Calculated properties

Compound & Symmetry & Case & Method & Result & experiment \\
\hline
ordered Ta0.25Nb0.75CoSi & P-43m, cubic & - & DFT-r2SCAN & maximum phonon frequency at Γ (simulation cell) 384.7 1/cm; ΔE_mix vs. F-43m NbCoSi and F-43m TaCoSi -0.157 meV per atom & - \\
Ta5W & Cmmm, orthorhombic & - & PET-OMAD-S (machine-learned potential) & maximum phonon frequency at Γ (simulation cell) 181.7 1/cm & - \\
SnSiGe2 & P-4m2 & - & GFN1-xTB (tight binding) & maximum phonon frequency at Γ (simulation cell) 333.5 1/cm; ΔE_mix vs. F-43m SiGe and F-43m SnGe -32.04 meV per atom & - \\
Na2Ag2Br3I & P4/mmm & - & DFT-HSE06 & maximum phonon frequency at Γ (simulation cell) 185.4 1/cm; harmonic average of the effective mass of holes over crystal directions 0.467 mₑ & - \\
TlIn4Br5 & Immm, orthorhombic & - & PET-MAD-S 1.6 (machine-learned potential) & maximum phonon frequency at Γ (simulation cell) 109.1 1/cm & - \\
LaPtSi & Fdd2, orthorhombic & - & MACE-MPA-0 (machine-learned potential) & maximum phonon frequency at Γ (simulation cell) 288.0 1/cm & - \\
BaPb3SbSe2Br & Immm, orthorhombic & - & PET-OMAD-S (machine-learned potential) & maximum phonon frequency at Γ (simulation cell) 159.0 1/cm & - \\
CsCuTe & P21/m, monoclinic & - & DFT-r2SCAN & maximum phonon frequency at Γ (simulation cell) 283.6 1/cm & - \\
ordered Ba2Si0.5Ge0.5O4 & Pmn21, orthorhombic & - & DFT-PBEsol & maximum phonon frequency at Γ (simulation cell) 889.1 1/cm & - \\
SrCa2PbTe3Se & Pm, monoclinic & - & DFT-r2SCAN & maximum phonon frequency at Γ (simulation cell) 204.6 1/cm; ΔE_mix vs. P2/m SrCa2PbTe4 and P2/m SrCa2PbSe4 20.12 meV per atom & - \\
MnF3 & R-3c, rhombohedral & in the CoF3 lattice & DFT-r2SCAN & maximum phonon frequency at Γ (simulation cell) 552.2 1/cm; maximum spin magnetic moment on a single atom 3.553 μ_B & unstrained MnF3 (monoclinic, C2/c): ordered moment 4 μB (for Mn, neutron diffraction) \\
AlTe & I4/mcm & - & DFT (LDA) & maximum phonon frequency at Γ (simulation cell) 336.1 1/cm & - \\
ordered Si0.5Sn0.5 & C2/c, monoclinic & - & DFT-r2SCAN & maximum phonon frequency at Γ (simulation cell) 473.1 1/cm & - \\
Mg3HgS2Se2 & Pmm2 & - & DFT-HSE06 & maximum phonon frequency at Γ (simulation cell) 342.7 1/cm & - \\
KHS & P1, triclinic & - & DFT-PBEsol & maximum phonon frequency at Γ (simulation cell) 3986 1/cm & - \\
ZnSe & P42/mnm, tetragonal & - & DFT-r2SCAN & maximum phonon frequency at Γ (simulation cell) 228.6 1/cm & - \\
ordered Ga0.75Al0.25As0.25P0.75 & Pmm2, orthorhombic & - & PET-MAD-S 1.6 (machine-learned potential) & maximum phonon frequency at Γ (simulation cell) 417.5 1/cm & - \\
ordered Sn0.5Si0.5O2 & P63, hexagonal & - & DFT-HSE06 & maximum phonon frequency at Γ (simulation cell) 1160 1/cm & - \\
ordered Hg0.25Mg0.75Te & P-43m, cubic & - & DFT-r2SCAN & maximum phonon frequency at Γ (simulation cell) 266.0 1/cm & - \\
Cs2GeCl6 & Fm-3m & - & DFT-PBEsol & maximum phonon frequency at Γ (simulation cell) 295.2 1/cm & - \\
ordered Ca2SiSe0.5S3.5 & Pm, monoclinic & - & PET-OMat-S (machine-learned potential) & maximum phonon frequency at Γ (simulation cell) 522.4 1/cm; ΔE_mix vs. Ama2 Ca2SiS4 and Ama2 Ca2SiSe4 11.49 meV per atom & - \\
Li3LuAs2 & C2/m, monoclinic & - & PET-MAD-S 1.6+D3(BJ) (machine-learned potential) & maximum phonon frequency at Γ (simulation cell) 497.2 1/cm & - \\
NaGaTe2 & I-42d, tetragonal & - & DFT-HSE06 & maximum phonon frequency at Γ (simulation cell) 212.9 1/cm & - \\
ordered CsIn0.5Ga0.5Se2 & C2, monoclinic & - & PET-OMat-S+D3(BJ) (machine-learned potential) & maximum phonon frequency at Γ (simulation cell) 255.2 1/cm; ΔE_mix vs. C2/c CsGaSe2 and C2/c CsInSe2 4.780 meV per atom & - \\